Calculated properties

When ScMo2Sn6 in No. 21 is calculated with r²SCAN, the bulk modulus K is 109 GPa.